Calculated properties

ordered Sn<sub>0.5</sub>Ge<sub>0.5</sub>C<sub>7</sub> in P-4m2, +1% biaxial strain parallel to (001), zero out-of-plane strain
functional: GGA-PBE
average nearest-neighbour interatomic distance: 1.682 Å
minimum first-shell coordination distance d<sub>min</sub> of Sn: 1.957 Å
distance from Sn to its farthest first-shell neighbor: 1.957 Å

SnGe<sub>2</sub>SiO<sub>8</sub> in C2/m
functional: rigid-ion Morse (force field)
volume per atom: 9.7 Å³/atom

ordered Ti<sub>0.75</sub>Zr<sub>0.25</sub>Si in Pmmm, +1.6% equibiaxial strain in (010)
functional: GGA-PBE
density of states within about 0.2 eV of the Fermi energy: 0.544 states/eV per atom

BaSrTiPbO<sub>6</sub> in Pmm2, +2.4% equibiaxial strain in (001)
functional: GGA-PBE
volume per atom: 15.0 Å³/atom

InGaAsSb in Pmm2
functional: PET-OMat-S (machine-learned potential)
volume per atom: 29.9 Å³/atom

Sr2ZrTiO6 in Fm-3m, on the lattice of Ba2ZrTiO6
functional: SCAN
CBM effective mass: 0.70 m_e

ordered W<sub>0.75</sub>Mo<sub>0.25</sub>O<sub>3</sub> in Pmm2, +3% [010] uniaxial strain, lateral dimensions fixed
functional: GGA-PBEsol
average nearest-neighbour interatomic distance: 1.833 Å
minimum first-shell coordination distance d<sub>min</sub> of O: 1.717 Å
distance from O to its farthest first-shell neighbor: 1.919 Å

CoSi in P6<sub>3</sub>/mmc
functional: GGA-PBEsol
volume per atom: 14.4 Å³/atom

RuNiGe2 in P21
functional: PET-OMat-S (machine-learned potential)
minimum optical phonon frequency ω<sub>min</sub> at the Γ point (imaginary modes negative): 103.4 cm⁻¹

ordered Sc<sub>0.8</sub>In<sub>0.2</sub>N in R-3m, +0.8% equibiaxial strain in (0001)
functional: PET-MAD-S 1.6+D3(BJ) (machine-learned potential)
strain-induced change in total energy: 2.155 meV per atom
average in-plane normal stress (+ tensile, − compressive): 3.729 GPa

Pb<sub>2</sub>HfTiO<sub>6</sub> in Fm-3m
functional: LDA
hole effective mass (harmonic mean over directions): 0.428 m_e

ordered CoGe<sub>0.25</sub>Si<sub>0.75</sub> in R3, -3% biaxial strain parallel to (10-10), zero out-of-plane strain
functional: GFN1-xTB (tight binding)
strain-induced change in total energy: 31.36 meV per atom
average in-plane normal stress (+ tensile, − compressive): -15.74 GPa